formula  symmetry  system  method  wave-like tunneling fraction of κ_L at room temperature from the Boltzmann transport equation with a machine learning potential [%]  relative contribution of four-phonon processes to the scattering of heat-carrying modes at room temperature, from the Boltzmann transport equation with a machine-learned potential [%]  cutoff MFP giving half of the total lattice thermal conductivity at room temperature by the BTE with a machine-learned force field [nm]  κ_L along a at room temperature (MLIP, BTE) [W/m-K]  κ_lat along the b axis at room temperature from the phonon Boltzmann equation with a machine-learned potential [W/m-K]  c-axis κ_lat at room temperature from Boltzmann transport with a machine-learned force field [W/m-K]
rhombohedral ScAlSe₃  R3m  temperature: 300  Boltzmann equation in PET-MAD, on a structure that the potential relaxed and DFT didn't  0.00  6.0  53.8  15.70  15.70  1.58
kesterite Ag₂ZnSnS₄  -  temperature: 300  Boltzmann equation in PET-MAD, on a structure that the potential relaxed and DFT didn't  14.94  28.9  10.2  0.79  0.79  0.70